{"compound": "GaMe3 adsorbed on Ge(111), with one H on each top Ge atom", "system": "molecularly adsorbed at 0.80 per nm²", "method": "r2SCAN+rVV10", "min. d(Ga–H), adsorbate Ga to surface H [Å]": 2.08}